formula & symmetry & theory & result \\
\hline
dirubidium molybdate & #164 & a learned potential, harmonic, on a structure that the potential relaxed and DFT didn't & minimum optical mode frequency at Γ from a machine-learning force field (MLFF, imaginary modes negative) -61 cm-1; ω_max(Γ) (MLIP, no LO-TO splitting) 925 cm-1; MLIP-predicted frequency of the softest cell-doubling mode (negative for an unstable mode) -58 cm-1; most negative phonon frequency (MLIP, 0 if no imaginary modes) -61 cm-1; upper limit of the phonon spectrum predicted by an ML potential 950 cm-1 \\
OS3Si2 & #5 & a learned potential, harmonic, on a structure that the potential relaxed and DFT didn't & minimum optical mode frequency at Γ from a machine-learning force field (MLFF, imaginary modes negative) 114 cm-1; ω_max(Γ) (MLIP, no LO-TO splitting) 980 cm-1; MLIP-predicted frequency of the softest cell-doubling mode (negative for an unstable mode) 44 cm-1; most negative phonon frequency (MLIP, 0 if no imaginary modes) 0 cm-1; upper limit of the phonon spectrum predicted by an ML potential 1064 cm-1; MLIP-predicted mean phonon wavenumber 374 cm-1 \\